First-principles data

formula, symmetry, functional, average volume per atom [Å³ per atom]
Pt2MoW, Pmmm, DFT-r2SCAN, 15.2